DFT results

Q: What does r2SCAN give for Y_Ba (10-fold site) in Ba3SiO5 [I4/mcm, #140] (1 out of 12)?
A: The lattice constant a is 7.219 Å, the lattice constant c is 11.52 Å, the mean distance from the doped site to its 10 nearest neighbours is 2.871 Å and the change in volume per atom is -0.044 %.